Computed values

Compound  System  Functional  Remark  Bader charge on Ga at the site of attack [e]  Bader charge on the leaving O atom [e]
vitreous InGaZnO$_{4}$  reaction Ga-O + CH3OH → Ga-OCH3 + H-O of one molecule with one Ga-O bond, at one 1.86 Å bond picked as typical, with the attacked Ga bonded to 5 O, and the leaving O to 2 Ga, 1 In and 1 Zn at angles of 91°, 100° and 158° to the bond, before the molecule comes  r²SCAN+rVV10  a learned potential made the glass  1.92  -1.32